With r2SCAN meta-GGA, we obtain for Mo2FeNi (P4/mmm) a net magnetic moment μ of 0.3 μB per atom. With r2SCAN+U, we obtain for Ag2NiGaF8 (P2/m) a net magnetic moment μ of 0.2 μB per atom.